Simulation summary

* rhombohedral aluminum gallium nitride (AlGaN2) in R-3m: RPA@r2SCAN configurational energy (P-3m1 ordering taken as zero) 6.967 meV/atom
* orthorhombic lithium scandium telluride (LiScTe2) in Pmma: DFT-PBEsol configurational energy (P-3m1 ordering taken as zero) 60.50 meV/atom